YZnSbO (P4/nmm) by PBEsol → lowest optical-branch frequency at the BZ center (negative for an imaginary mode) 59.76 cm⁻¹
cubic IrKO₆Rb₂ (Fm3̄m) by SevenNet-0 (machine-learned potential) → lowest optical-branch frequency at the BZ center (negative for an imaginary mode) -81.52 cm⁻¹
BaAuCu (P-6m2) by BLYP → lowest optical-branch frequency at the BZ center (negative for an imaginary mode) 72.44 cm⁻¹
orthorhombic Ge₃Ti₂Zn (Amm2), (100) plane strained biaxially by +2% by PBEsol → lowest optical-branch frequency at the BZ center (negative for an imaginary mode) 84.21 cm⁻¹
rhombohedral GeMgN₂ (R3̄m) by N12 → lowest optical-branch frequency at the BZ center (negative for an imaginary mode) 211.1 cm⁻¹
L21 MnRh₂Sb by PBEsol → lowest optical-branch frequency at the BZ center (negative for an imaginary mode) 83.11 cm⁻¹
monoclinic HKSn (P2₁/m) by PET-MAD-S 1.6 (machine-learned potential) → lowest optical-branch frequency at the BZ center (negative for an imaginary mode) 73.59 cm⁻¹
orthorhombic CClF₃ (Cmc2₁), at a pressure of 4 GPa by rVV10 → lowest optical-branch frequency at the BZ center (negative for an imaginary mode) 57.28 cm⁻¹
rhombohedral Pt₃Se₈ (R3̄) by vdW-DF2 → lowest optical-branch frequency at the BZ center (negative for an imaginary mode) 37.31 cm⁻¹
rhombohedral BaInLiPd (R3m) by PBEsol → lowest optical-branch frequency at the BZ center (negative for an imaginary mode) 56.15 cm⁻¹
TaNbAu3 (Cmcm) by PET-OMAD-S (machine-learned potential) → lowest optical-branch frequency at the BZ center (negative for an imaginary mode) 62.78 cm⁻¹
zinc-blende BP (F4̄3m), [001], [110] shear strain component = +4.5% by r2SCAN → lowest optical-branch frequency at the BZ center (negative for an imaginary mode) 792.8 cm⁻¹, lattice thermal conductivity at 300 K, averaged over x, y and z 444.8 W/m-K, average lattice thermal conductivity of the isotopically pure crystal at 300 K 499.2 W/m-K; vs observed: unstrained BP (zincblende, F-43m): thermal conductivity 4.6 W/(cm K)
rhombohedral GeTe (R3̄m) by LDA → lowest optical-branch frequency at the BZ center (negative for an imaginary mode) 58.09 cm⁻¹
trigonal GePTl (P3m1) by PET-MAD-S 1.6 (machine-learned potential) → lowest optical-branch frequency at the BZ center (negative for an imaginary mode) 31.78 cm⁻¹
TaIr2Cu (I4/mmm), -0.8% biaxial strain in the (001) plane by r2SCAN → lowest optical-branch frequency at the BZ center (negative for an imaginary mode) 135.5 cm⁻¹
cubic CoNi₃S₄ (P4̄3m) by MACE-MPA-0 (machine-learned potential) → lowest optical-branch frequency at the BZ center (negative for an imaginary mode) 84.08 cm⁻¹